DFT results

With PBEsol, we obtain for CePt4Al4 [P4/nmm] a f → unoccupied band transition energy within Hubbard-I of 1.7 eV. Calculations on ordered SmMg1.5Cd0.5 [P4/mmm] with PBEsol yield a f → unoccupied band transition energy within Hubbard-I of 5.4 eV. Calculations on LaSmSb [I4/mmm] with PBEsol yield a f → unoccupied band transition energy within Hubbard-I of 5.7 eV. With PBEsol, we obtain for SmTlPb2 [I4/mmm] a f → unoccupied band transition energy within Hubbard-I of 5.9 eV. Calculations on Cs2CeI6 [Fm-3m] with PBEsol yield a f → unoccupied band transition energy within Hubbard-I of 1.0 eV. Calculations on Eu2Ta2O7Cl2 [C2/m] with PBEsol yield a f → unoccupied band transition energy within Hubbard-I of 8.9 eV. With PBEsol, we obtain for USeS [Pnma] a f → unoccupied band transition energy within Hubbard-I of 4.4 eV. Calculations on TmMg5Tl3 [Amm2] with PBEsol yield a f → unoccupied band transition energy within Hubbard-I of 5.2 eV. Calculations on SmZnSn2 [P4/nmm] with PBEsol yield a f → unoccupied band transition energy within Hubbard-I of 5.5 eV. Calculations on Eu2Ni3Ir [P63/mmc] with PBEsol yield a f → unoccupied band transition energy within Hubbard-I of 6.0 eV. With PBEsol, we obtain for CmTa4C5 [C2/m] a f → unoccupied band transition energy within Hubbard-I of 2.3 eV. With PBEsol, we obtain for K2NiF4-type Eu2TiO4 a f → unoccupied band transition energy within Hubbard-I of 1.7 eV.